DFT results

DFT (PBEsol) run on GaAl3O6 (11-20) (space group No. 148), film 7.3 angstroms in thickness finished: γ_surf = 1.61 J/m^2
DFT (PBEsol) run on orthorhombic nickel germanide (001) (space group No. 62), film 11.5 angstroms in thickness finished: γ_surf = 1.69 J/m^2
DFT-LDA run on ScZr3Si4 (100) (space group No. 44), film 9.5 angstroms in thickness (remark: doubtful: it includes the strain energy of another functional's geometry) finished: γ_surf = 2.60 J/m^2
MEAM (force field) run on aluminum nitride (110) (space group No. 216), film 13.9 angstroms in thickness finished: γ_surf = 1.80 J/m^2
DFT (r2SCAN) run on CuPt-ordered Ga2PAs (space group R3m), (11-20) surface, 7.8 Å film (remark: doubtful: it includes the strain energy of another functional's geometry) finished: γ_surf = 0.78 J/m^2
PBE+D3(BJ) run on lithium fluoride (001), film 17.6 angstroms in thickness finished: γ_surf = 0.68 J/m^2 [measured: LiF (Fm-3m): surface energy 0.34 J/m² (single crystal, solid-vapour)]
PET-OMat-S (machine-learned potential) run on PtCu4 (10-11) (space group No. 166), film 9.0 angstroms in thickness finished: γ_surf = 1.63 J/m^2
DFT (PBE) run on Sn2PbS3 (10-10) (space group No. 164), film 10.8 angstroms in thickness finished: γ_surf = 0.25 J/m^2
SevenNet-0 (machine-learned potential) run on delafossite PdCoO2 (11-20), film 7.0 angstroms in thickness finished: γ_surf = 0.66 J/m^2
DFT-LDA run on MgZnO2 (11-20) (space group No. 166), film 7.6 angstroms in thickness (remark: doubtful: it includes the strain energy of another functional's geometry) finished: γ_surf = 2.16 J/m^2
DFT (PBEsol) run on copper (001), film 5.5 angstroms in thickness (remark: doubtful: it includes the strain energy of another functional's geometry) finished: γ_surf = 1.82 J/m^2 [measured: Cu (Fm-3m): mean surface energy 1.67 J/m²]
PET-OMat-S (machine-learned potential) run on InGa2P2As (100) (space group No. 44), film 6.1 angstroms in thickness finished: γ_surf = 0.62 J/m^2
MACE-MPA-0 (machine-learned potential) run on VMoPt4 (100) (space group No. 12), film 4.2 angstroms in thickness finished: γ_surf = 2.02 J/m^2
DFT (PBE) run on CdHgSe2 (11-20) (space group No. 156), film 8.7 angstroms in thickness (remark: doubtful: it includes the strain energy of another functional's geometry) finished: γ_surf = 0.15 J/m^2
DFT (PBEsol) run on SnGeO4 (space group Cmmm), (100) surface, 9.7 Å film finished: γ_surf = 1.24 J/m^2
DFT (PBE) run on zirconium titanate (001) (space group No. 88), film 5.2 angstroms in thickness (remark: doubtful: it includes the strain energy of another functional's geometry) finished: γ_surf = 0.77 J/m^2